First-principles data

crystal & symmetry & functional & remark & result \\
\hline
BaO(100) deposited on GaAs(100), coincidence cell 2 & - & r2SCAN+rVV10 with HSE06 band edges & - & valence-band edge of BaO above that of GaAs -2.19 eV; conduction-band edge of BaO above that of GaAs -0.270 eV \\
amorphous HfO$_{2}$/Au$_{3}$Hf interface & - & r2SCAN & a learned potential made the glass & work function of the metal surface exposed by separating the interface 4.04 eV; unrelaxed W$_{sep}$ 2.44 J m-2 \\
Fm-3m Co2FeAl(100) on Fd-3m ZnGa2O4(100) & - & r2SCAN+rVV10 with HSE06 band edges & this method failed a lab check: a barrier's change between two metals on one substrate & electron Schottky barrier 1.14 eV; hole Schottky barrier 3.28 eV \\
P63mc BeO(10-10) on P-3m1 SrMg2Sb2(10-11), fit 2 & - & r2SCAN+rVV10 & - & work of separation 0.494 J m-2; shortest interatomic distance across the interface 2.18 angstrom; interfacial dipole energy -0.428 eV \\
Ta$_{2}$C(0001)/hexagonal GaN(0001)A junction, coincidence cell 2 & - & r2SCAN+rVV10 & this method failed a lab check: work of separation & work of separation 4.98 J m-2 \\
B2 CoAl & Pm-3m & r2SCAN & - & total magnetic moment per atom 0.00 μB per atom \\
RuO$_{2}$(100)/Ba$_{2}$BiSbO$_{6}$(10-14) junction & - & r2SCAN+rVV10 & this method failed a lab check: work of separation & work of separation 1.28 J m-2 \\
InO$_{6}$TeTl & P321, No. 150 & an optimally tuned hybrid with spin-orbit coupling & - & computed band gap E$_{g}$ 2.30 eV \\
cubic CdS(110)/orthorhombic CsPbBr$_{3}$(010) junction, coincidence cell 2 & - & r2SCAN+rVV10 & - & work of separation 0.485 J m-2; shortest interatomic distance across the interface 2.71 angstrom; interfacial dipole energy -0.00267 eV \\
CdCl$_{2}$(0001) deposited on MnPS$_{3}$(001) & - & r2SCAN+rVV10 with HSE06 band edges & - & valence-band edge of CdCl$_{2}$ above that of MnPS$_{3}$ -2.09 eV; conduction-band edge of CdCl$_{2}$ above that of MnPS$_{3}$ -0.215 eV \\
Ti(10-10)/LaOCl(001) junction & - & r2SCAN+rVV10 & - & shortest interatomic distance across the interface 2.34 angstrom; interfacial dipole energy 0.534 eV \\
CuAl(10-1)/AlGaN$_{2}$(010) [wurtzite (10-10)] junction & - & r2SCAN+rVV10 & - & shortest interatomic distance across the interface 1.81 angstrom; interfacial dipole energy 0.0835 eV \\
MoS2 on WSeS & - & HSE06 with r2SCAN's spin-orbit shift & - & computed band gap E$_{g}$ of WSeS 1.90 eV; computed band gap E$_{g}$ of MoS$_{2}$ 2.07 eV \\
Pt(110)/InSb(110) junction & - & r2SCAN+rVV10 & - & shortest interatomic distance across the interface 2.53 angstrom; interfacial dipole energy 1.07 eV \\
B$_{4}$Hg$_{3}$Ti$_{3}$ & P-3m1, No. 164 & r2SCAN & - & formation enthalpy -0.66 eV/atom \\
interface between Mo and BeTe(110) & - & r2SCAN with HSE06 band edges & this method failed a lab check: a barrier's change between two contacts on one III–V crystal; this method failed a lab check: a barrier's change between two nitrides or other such compounds on Si or Ge & electron Schottky barrier 1.45 eV; hole Schottky barrier 0.957 eV \\